Simulation summary

the reaction MoO2I* → MoOI* + O* on Mo(110)
functional: harmonic transition-state theory on RPBE//rev-vdW-DF2
remark: a bond is so stretched that an adsorbate may be little more than its pieces; the saddle has no imaginary mode on a rigid slab; an earlier saddle may be higher
log10(kf/s⁻¹) at 200 °C: 10.6
log10(kf/s⁻¹) at 300 °C: 11.0
log10(kf/s⁻¹) at 400 °C: 11.3

amorphous In-Ga-Zn-O (In:Ga:Zn = 2:3:1), O atom (of a hydroxyl; neighbours Ga at 1.91 Å (which has 4 O), Ga at 1.98 Å (5 O), In at 2.50 Å (6 O); H at 0.983 Å; 0.98 Å from the defect) at interstitial H (charge +1; as a hydroxyl; nearest metals Ga at 2.4 Å, Ga at 2.5 Å, Ga at 2.8 Å, Ga at 2.8 Å and In at 3.2 Å)
functional: HSE06 ΔSCF on r2SCAN geometries
remark: a learned potential made the glass; without the cell's charged background, about 0.2 eV higher per unit of positive charge
core-electron binding energy shift ΔCEBE of O 1s from the O mean in the defect-free film: 2.08 eV

Al(C2H5)2Br on the mixed aluminum/scandium-terminated Al3Sc (111) surface
functional: RPBE//rev-vdW-DF2
remark: the same calculation in rev-vdW-DF2 missed its lab check; some starts fell apart, so it may be short-lived
adsorption energy, with more negative values meaning stronger binding: -0.52 eV
ΔE_form (ref. Al(s), HBr(g), CH4(g), H2(g)): 1.61 eV

amorphous InGaO_x (In/Ga = 3/1), O atom (bonded to 3 In and 1 Ga; 2.81 Å from the defect) at interstitial H (charge -1; as H on metal; nearest metals In at 1.9 Å, In at 2.0 Å, Ga at 3.0 Å, In at 3.1 Å and In at 3.4 Å)
functional: r2SCAN
remark: such values missed their lab check; a learned potential made the glass; usually not the lowest form at this charge; includes a lasting rearrangement of the glass
nuclear quadrupole coupling constant C_Q of ¹⁷O: -3.58 MHz
quadrupole asymmetry parameter η: 0.18